Q: What does r2SCAN on HSE06 geometries give for Cl on O's site next to Ge on Al's site in alpha-Al2O3 in R-3c (charge -1, spin 1/2, about C1 symmetry, nucleus: O with 4 Al at 1.86 to 1.99 Å, 2.81 Å from the atom with the most spin) (remark: in a test radical the isotropic part was over 25% off the all-electron value)?
A: The isotropic hyperfine parameter a for ¹⁷O is -57.8 MHz and the ¹⁷O anisotropic hfi parameter (A∥ − a)/2 is -5.59 MHz.